Calculated properties

Q: What does r2SCAN+rVV10 give for a t-HfO2 (101) slab in vacuum (P42/nmc, 5 cation layers) (indices referred to a 3.6 × 3.6 × 5.2 Å cell, 1 × (2 N substituting for 3 O) per 45 Å² surface cell on each side) (remark: not checked against measurements)?
A: The ΔE_bulk of the parent phase relative to the m-phase (P21/c) is 127.8 meV per cation.